crystal & symmetry & system & method & remark & result \\
\hline
TiTaIr2Co4 & Pmm2 & neutral Co vacancy (site 2 of 4), 32-atom cell, from the pure elements & DFT-r2SCAN & - & defect formation enthalpy ΔHf 0.94 eV \\
rutile IrO₂ & - & (100)-oriented surface, 6.7 Å thin film & DFT (LDA) & - & electronic density of states near the Fermi level (within about 0.2 eV) 0.767 states/eV per atom \\
cinnabar CdTe & P3₁21 & Ni_Cd center, x_Ni = 16.7% & TM & doubtful: the moment doesn't fit the electron count, so bands are partly filled on this k-mesh & total spin moment per cell 1.236 Bohr magnetons; largest local magnetic moment (spin contribution) 0.755 Bohr magnetons \\
Hf6 N1 O1 & P-31c & - & HISS & - & electronic density of states near the Fermi level (within about 0.4 eV) 0.341 states/eV per atom \\
Nb3 Re1 Se8 & Cm & 2D sheet, thickness of 2 layers & rVV10 & - & electronic density of states near the Fermi level (within about 0.2 eV) 0.474 states/eV per atom; spin polarisation near the Fermi level -0.01 %; largest local magnetic moment (spin contribution) 0.377 Bohr magnetons \\
Au1 In1 & - & slab cut parallel to the (001) plane, ~13 Å thick, outermost In replaced by Sn & DFT-r2SCAN & - & work function Φ 4.51 eV \\
Sc6 Se1 Te2 & C2/m & neutral Seᵢ center, 27-atom simulation cell & r2SCAN-L & - & electronic density of states near the Fermi level (within about 0.4 eV) 0.789 states/eV per atom \\
Cd7HgS6Te2 & P3m1 & - & DFT-HSE06 & - & calculated largest Eg near the Fermi energy 0.218 eV; calculated energy separation between the highest filled and lowest empty states 0.218 eV \\